Calculated properties

B2 PdCu (Pm3̄m, no. 221), Si dopant on a Pd site, substituted fraction x = 1/16 by optPBE-vdW (remark: doubtful: it includes the strain energy of another functional's geometry) → energy of substitution -0.27 eV
monoclinic Ga₄AlP₃As₂ (Cm, no. 8), neutral Al antisite on the As site (next to 2 Al and 2 Ga), pure-element reservoirs, 30-atom supercell by PBEsol → defect formation enthalpy ΔHf 3.22 eV
(100) tetragonal TiW₈ surface (I4/mmm, no. 139), slab thickness = 9.5 Å by EAM (force field) → surface formation energy 3.10 J m-2
cubic Fe₁₅Pd (Pm3̄m, no. 221), neutral Fe vacancy defect (site 1 of 4), 32-atom supercell by PBEsol+DMFT → long-time d-shell moment in the paramagnet (maximum over sites) 2.167 Bohr magnetons, max. d-shell μ_inst 2.579 Bohr magnetons
orthorhombic Cu₂CdSiS₄ (Pmn2₁, no. 31), Te dopant on a S site (site 2 of 3), substituted fraction x = 1/16 by DD-RSH-CAM → theoretical width of the largest electronic gap close to EF 2.528 eV, theoretical electronic gap between occupied and empty levels 2.528 eV; vs observed: undoped Cu2CdSiS4 (wurtz-stannite, Pmn21): band gap = 2.45 eV (300 K, indirect)
triclinic BaCuSbSe₃ (P1̄, no. 2), Sn dopant on a Sb site, substituted fraction x = 1/6 by PBEsol → theoretical width of the largest electronic gap close to EF 0.730 eV, theoretical electronic gap between occupied and empty levels 0.000 eV
trigonal Ga₄Al₂P₃Sb₃ (P3m1, no. 156), neutral Ga vacancy defect (site 2 of 4), 36-atom supercell by r²SCAN → average outward relaxation of the first-neighbor shell around the defect -0.302 Å, maximum host-atom displacement 0.383 Å
tetragonal ScGa₃Al₂N₆ (P4̄m2, no. 115), neutral Ga antisite on the Al site, pure-element reservoirs, 48-atom supercell by HSE06 (remark: doubtful: it includes the strain energy of another functional's geometry) → defect formation enthalpy ΔHf 1.84 eV